Calculated properties

Na atom inserted into amorphous Ru46W28N26, relaxed from the largest voids, mean over sites
functional: DFT-r2SCAN
remark: a learned potential made the glass
Bader partial charge of sodium at the transition state of the lowest-activation-energy hop: 0.79 e
Bader atomic volume of Na at the saddle point of the lowest-barrier jump: 6.7 Å³
on-site magnetic moment of sodium at the saddle point of the lowest-activation-energy hop: 0 μ_B
minimum Na–neighbour separation at the saddle point of the most facile hop: 2.15 Å